amorphous InGaZnO4, O atom (bonded to 1 In, 1 Ga and 2 Zn; 3.96 Å from the defect) at an O vacancy holding one H (charge +1; as H on metal; the missing O was bonded to 1 In, 1 Ga and 2 Zn; nearest metals Zn at 2.1 Å, Ga at 2.1 Å, In at 2.1 Å, Zn at 2.3 Å and Zn at 3.3 Å)
functional: DFT-r2SCAN
remark: such values missed their lab check; a learned potential made the glass
quadrupole coupling C_Q of ¹⁷O: -2.41 MHz
field-gradient asymmetry η: 0.76

amorphous In-Ga-Zn oxide (In:Ga:Zn = 5:1:3), O atom (bonded to 3 In; 3.79 Å from the defect) at interstitial H (charge -1; as a hydroxyl; nearest metals Zn at 2.5 Å, Zn at 2.6 Å, Zn at 2.6 Å, In at 2.9 Å and In at 2.9 Å)
functional: HSE06 on r²SCAN geometries
remark: such values missed their lab check; a learned potential made the glass; metals trap two of the electrons, and in HSE06 such forms are almost never as stable as charge +1; includes a lasting rearrangement of the glass
quadrupole coupling C_Q of ¹⁷O: 6.36 MHz